Crystal & Symmetry & Functional & Remark & Li3TaO4–Li3NbO4 mixing energy (C2/m endmembers as reference) [meV/atom] \\
\hline
Li6TaNbO8 & P-1 & HSE06 & doubtful: it includes the strain energy of another functional's geometry & 0.106 \\